DFT results

- (110)-oriented Zr5N2 surface (space group C2/c, No. 15): DFT-r2SCAN WF 3.43 eV
- (10-10)-oriented Nb2RuAl3 surface (space group P63/mmc, No. 194): DFT-r2SCAN WF 4.08 eV
- Co7Al3 (space group C2/m), (310) surface: DFT-r2SCAN WF 4.70 eV
- (120)-oriented Sc3Cu surface (space group Pnma, No. 62): DFT-r2SCAN WF 3.09 eV
- (10-11)-oriented CaHg2 surface (space group P6/mmm, No. 191): DFT-r2SCAN WF 3.32 eV
- (31-1)-oriented Y3HfN4 surface (space group C2/m, No. 12): DFT-r2SCAN WF 1.72 eV
- (010)-oriented TaTe5 surface (space group Cmcm, No. 63): r2SCAN+rVV10 WF 4.19 eV
- (210)-oriented NbRhGe surface (space group Pnma, No. 62): DFT-r2SCAN WF 4.59 eV
- (011)-oriented B31 RhSi surface: DFT-r2SCAN WF 4.74 eV
- (130)-oriented GaTi8N4 surface (space group I4/m, No. 87): DFT-r2SCAN WF 3.60 eV
- La3TiO (space group Pm-3m), (111) surface: r2SCAN+rVV10 WF 3.22 eV
- (101)-oriented NdCoAl4 surface (space group Pmma, No. 51), spin polarization neglected: DFT-r2SCAN WF 3.56 eV
- (001)-oriented NaPb4S5 surface (space group I4/m, No. 87): r2SCAN+rVV10 WF 4.85 eV
- (213)-oriented ScRuZn2 surface (space group I4/mmm, No. 139): DFT-r2SCAN WF 3.85 eV
- (001)-oriented Sr3Ag4Ga4 surface (space group Immm, No. 71): DFT-r2SCAN WF 3.42 eV
- (001)-oriented MoNiB2 surface (space group Pnma, No. 62), spin polarization neglected: DFT-r2SCAN WF 4.54 eV